Computed values

Calculations on SrCu₄Ag (F4̄3m, No. 216) with PET-MAD-S 1.6 (machine-learned potential) yield a formation energy per atom of -0.02 eV atom⁻¹.

Calculations on LiCaYF₆ (P3, No. 143) with DFT-HSE06 yield a formation energy per atom of -3.94 eV atom⁻¹.

Calculations on Mg₂GaBiO₆ (R3, No. 146) with RPA@r²SCAN yield a formation energy per atom of -2.07 eV atom⁻¹.

With DFT-HSE06, we obtain for MgCuIn (I4mm, No. 107) (remark: doubtful: it includes the strain energy of another functional's geometry) a formation energy per atom of -0.05 eV atom⁻¹.